Computed values

- YAgSSe in Cmm2, +0.75% uniaxial strain along [010]: vdW-DF-cx mean atomic volume 22.3 Å³/atom
- AlInSbBi in Pmm2: DFT (PBEsol) mean atomic volume 33.3 Å³/atom
- TiTaNbIr in #216, -0.5% biaxial strain in the (001) plane: MS1 mean atomic volume 15.9 Å³/atom
- MgZn₂Se₂Te in #44: DFT (PBEsol) mean atomic volume 25.5 Å³/atom
- cubic double perovskite Ba₂ScTaO₆: r2SCAN+D3(BJ)-ATM mean atomic volume 13.9 Å³/atom
- Ta₂NbAsP₂ in #9: DFT (PBEsol) mean atomic volume 16.0 Å³/atom
- SrAg₂SiSTe₃ in #8: HSE06 hybrid DFT mean atomic volume 29.9 Å³/atom
- Ta2AgCu in P4mm: TM (remark: doubtful: the cell isn't fully relaxed) mean atomic volume 16.1 Å³/atom
- LuCuGe in #186: DFT (PBEsol) mean atomic volume 17.2 Å³/atom
- ordered InAs₀.₂₅Sb₀.₇₅ in #121: r2SCAN meta-GGA mean atomic volume 33.4 Å³/atom
- SnSeTe in #164: rVV10 mean atomic volume 29.3 Å³/atom
- In₃GaP₃As in #6, -0.75% biaxial strain in the (001) plane: DFT (PBEsol) mean atomic volume 24.4 Å³/atom